DFT results

When V2O3 (C2/c) is measured, the Néel temperature is 170 K (monoclinic). r²SCAN linear response, Monte Carlo gives V2O3 (space group C2/c) a T_N (linear response) of 278 K.
GGA-PBE gives AcTe2 (space group P4/nmm) a theoretical density of 7.65 g cm⁻³, a decomposition energy ΔEd (compound minus competing phases) of -33 meV per atom, a cohesive energy of 4.25 eV per atom and a total density of states (TDOS) at EF of 0.19 per eV per atom.
r²SCAN gives AcMnO3 (space group Pm-3m) a theoretical density of 8.81 g cm⁻³, a cohesive energy of 6.07 eV per atom and a total density of states (TDOS) at EF of 0.10 per eV per atom.
In the lab, LaC2 (I4/mmm) shows a formation enthalpy of -17 kcal/mol (298 K). r²SCAN predicts that tetragonal LaC2 has an enthalpy of formation of -0.32 eV per atom.
HSE gives AuNiF6 (space group R-3) a theoretical Eg (direct) of 2.41 eV and a theoretical density of 5.78 g cm⁻³.
r²SCAN predicts that MnV3B2 (space group Amm2) has a theoretical density of 6.15 g cm⁻³, a decomposition energy ΔEd (compound minus competing phases) of 78 meV per atom, a cohesive energy of 5.55 eV per atom and a total density of states (TDOS) at EF of 0.35 per eV per atom.
r²SCAN+rVV10 predicts that KH3PO4Cl (space group P3) has a theoretical band gap of 6.17 eV.
r²SCAN+rVV10 gives Ba2AuBi (space group I4/mmm) a shear elastic modulus of 16 GPa and a tensile modulus of 40 GPa.
r²SCAN predicts that Ca2SbAs (space group P2_12_12_1) has a theoretical density of 3.88 g cm⁻³, a decomposition energy ΔEd (compound minus competing phases) of 31 meV per atom, a cohesive energy of 3.56 eV per atom and a total density of states (TDOS) at EF of 0.05 per eV per atom.
DD-r²SCANH with spin-orbit coupling gives Bi2O2Se (space group I4/mmm) a minimum direct energy gap less the fundamental gap with the dielectric-dependent hybrid DD-r²SCANH of 0.85 eV.
r²SCAN+U predicts that Li23Mn11SbO36 (space group C2) has a theoretical density of 4.05 g cm⁻³ and a decomposition energy ΔEd (compound minus competing phases) of 12 meV per atom.
r²SCAN with independent particles and HSE06's gap, where absorption reaches 1 per μm gives ScTlCs2F6 (space group I4/m) (gap: HSE06, wavelength: 589, thickness: 500) (remark: by direct transitions alone, 0.27 eV above the indirect gap) an optical absorption edge taken at α = 1 μm⁻¹ of 6.62 eV.
r²SCAN+U gives Mo2O5 (space group C2/c) a degree of spin polarisation of a current flowing in the best direction of 0.0 %, a largest altermagnetic splitting between spin-up and spin-down bands of 0.00 eV, an average altermagnetic spin splitting of 0.000 eV and an energy of the lowest non-altermagnetic order relative to the lowest altermagnetic order of -210.1 meV per magnetic atom.
GGA-PBE gives cubic perovskite Rh3YB a net spin moment of 0.00 μ_B/atom.
When GaI3 (orthorhombic) is measured, the formation enthalpy is -238.9 kJ/mol. r²SCAN+D4 gives GaI3 (space group R-3) an enthalpy of formation of -0.44 eV per atom.
r²SCAN predicts that GaNiGe (space group Cmce) (non-spin-polarized) has a theoretical band gap of 0.00 eV.
r²SCAN+rVV10 gives NaBiNi2O6 (space group P312) an atomic volume of 13.0 Å^3/atom.
GGA-PBE gives CaZrMoO6 (space group P21212) a theoretical density of 4.45 g cm⁻³, a decomposition energy ΔEd (compound minus competing phases) of 49 meV per atom and a cohesive energy of 6.48 eV per atom.
GGA-PBE gives NiCrAs (space group P4/nmm) a theoretical density of 7.64 g cm⁻³, a decomposition energy ΔEd (compound minus competing phases) of 29 meV per atom, a cohesive energy of 4.14 eV per atom and a total density of states (TDOS) at EF of 0.23 per eV per atom.
r²SCAN gives CuNi3 (space group R-3m) an atomic volume of 10.7 Å^3/atom.
r²SCAN+U predicts that MnK2Br5 (space group P4/mmm) has an enthalpy of formation of -1.43 eV per atom.
r²SCAN+U gives NiP2O6 (space group P-31m) a theoretical Eg (direct) of 4.53 eV.
r²SCAN predicts that Al3MgLa2 (space group P6_3/mmc) has an enthalpy of formation of -0.45 eV per atom.
PBEsol+U, of the electrons alone, at long wavelengths gives FeBa2O4 (space group Cmce) a real part of the refractive index of 2.759 and an optical birefringence of 0.437.
r²SCAN+rVV10 gives SnAlBa (space group P-6m2) a theoretical band gap of 0.00 eV.
r²SCAN+rVV10 predicts that Ag3Ti3I14 (space group P1) has an atomic volume of 37.3 Å^3/atom.
r²SCAN gives IrGe (space group C2/m) a theoretical density of 13.72 g cm⁻³, a decomposition energy ΔEd (compound minus competing phases) of 124 meV per atom, a cohesive energy of 5.71 eV per atom and a total density of states (TDOS) at EF of 0.33 per eV per atom.
GGA-PBE gives ZrV4N5 (space group R-3m) a K0 of 263 GPa.
HSE gives PdLa2BaO5 (space group P4/mbm) a theoretical Eg (direct) of 4.33 eV.
r²SCAN gives EuNaPS4 (space group Ama2) an enthalpy of formation of -1.27 eV per atom.
r²SCAN predicts that Mn2Li2O3 (space group I-4m2) has an atomic volume of 10.7 Å^3/atom.
r²SCAN+DMFT on the frontier bands at 600 K gives Sr2CaRuO6 (space group P21/c) (bands: r2scan, kelvin: 600) a single-axis instantaneous local moment (frontier-band DMFT) of 1.99 μ_B.